Computed values

formula; space group; system; theory; density of states N(E) averaged over approximately E_F ± 0.4 eV [states/eV per atom]
Sr2Pd4Ga3Al; P-4m2; -; MS-B86bl; 0.511
YCuAl2; C2/m; -; mBEEF; 0.488
Y2GeCl2; -; neutral Y vacancy in a sheet, 45-atom supercell; PBEsol; 0.253
Y4CS3; I4/mmm; substitutional N impurity at the S site (site 1 of 2), on 1 of 12 sublattice sites; HISS; 0.220